Compound	Symmetry	Theory	Remark	Highest-frequency Γ mode without LO–TO splitting [cm⁻¹]
SnGe4Si7	P3m1	GFN1-xTB (tight binding)	without LO-TO splitting	449
NbMo3CN3	Amm2	PBEsol	without LO-TO splitting	614
ZrW3S7Te	P3m1	GFN1-xTB (tight binding)	doubtful: it relaxed to a cell whose proportions differ from the given one's by over 8%; without LO-TO splitting	425
ordered Cd0.5Zn2.5Ga2	R-3m	PBEsol	without LO-TO splitting	224
Ru4NiCu5	P3m1	MACE-MPA-0 (machine-learned potential)	without LO-TO splitting	238
PtCu2Al	P4/mmm	MACE-MPA-0 (machine-learned potential)	without LO-TO splitting	268
C18H10Te4	P-1	rVV10	without LO-TO splitting	3128
ordered AlP0.5As0.5	Pmn21	PBEsol	without LO-TO splitting	440
KVBr6	F-43m	PET-OMat-S (machine-learned potential)	without LO-TO splitting	214
potassium strontium cadmium antimonide K2SrCdSb2	P-4m2	PBEsol	without LO-TO splitting	167
scandium thallium carbide ScTl3C3	P63/mmc	r2SCAN	without LO-TO splitting	522
copper gallium tin selenide CuGaSnSe4	Imma	PET-OMat-S (machine-learned potential)	without LO-TO splitting	214